r2SCAN+rVV10 run on TlUS₃ (R-3) finished: G = 9 GPa, E = 26 GPa